| formula | space group | system | theory | remark | result |
|---|---|---|---|---|---|
| In4AlN2Sb3 | R3m | - | DFT (r2SCAN) | - | volume 25.2 Å3/atom |
| IrAl5 | Pmmm | +2.4% biaxial strain in the (010) plane | DFT-PBEsol | without LO-TO splitting | highest phonon wavenumber at q = 0 (without LO–TO splitting) 386 1/cm |